| Crystal | Space group | System | Functional | Remark | Result |
|---|---|---|---|---|---|
| ilmenite-type CuVO$_3$ | R$\bar{3}$ | neutral oxygen-site vacancy, O-rich | r2SCAN+rVV10 | - | ΔE$_f$ 4.10 eV |
| Ce$_3$Rh$_7$Sb$_4$ (cerium rhodium antimonide) | C2/m | - | r2SCAN | - | density 9.83 g/cc; E$_{hull}$ (compound itself excluded from the hull) 19 meV/atom; E$_{coh}$ per atom 5.13 eV atom⁻¹; DOS at E$_F$ 0.80 per eV per atom |
| RhAsS | P2$_1$3 | - | r2SCAN+rVV10 | - | formation energy from the elements -0.76 eV atom⁻¹ |
| NdRh2As | Cmcm | - | r2SCAN | 4f moments left out | magnetic moment 0.00 μB per atom |
| Bi$_3$RuNb$_{12}$O$_{36}$ (bismuth ruthenium niobium oxide) | P1 | (10$\bar{1}$) face | r2SCAN | may be polar | specific surface energy 0.90 J m-2 |
| Mg$_3$CdS$_4$ (magnesium cadmium sulfide) | Pmn2$_1$ | (010) face | r2SCAN | - | E$_{vac}$ − E$_{VBM}$ 6.65 eV |
| Y5Te7 | C2/m | - | r2SCAN | - | modulus of rigidity 26 GPa; Young modulus 67 GPa |
| MgCl2·H2O | Pnma | - | r2SCAN+rVV10 | - | mean atomic volume 14.9 Å^3/atom |